Compound & Symmetry & System & Functional & Remark & Result \\
\hline
Cs2 F2 I4 Ti1 & #12 & with the lattice vectors of Cs₂TiF₂Br₄ & r²SCAN & - & R(589 nm) 11.67 %; refractive index at 589 nm 2.021; extinction coefficient at 589 nm 0.161; refractive index at 193 nm 2.532; extinction coefficient at 193 nm 0.729 \\
Li5HF4 & R-3m & - & HSE06+BSE & - & binding energy of the lowest Q = 0 exciton 1.828 eV; optical gap (lowest bright exciton) 5.226 eV; refractive index at 589 nm including excitonic effects 1.605 \\
Ag2ZnAlTe4 & Aem2 & - & OFR2 & - & mean density of states in a window of roughly ±0.4 eV centred on EF 0.446 states/eV per atom \\
MgNi2O4 & I41/a & no spin & LDA & doubtful: it includes the strain energy of another functional's geometry & ΔE relative to the ferromagnetic (FM) start 111.3 meV per Ni atom \\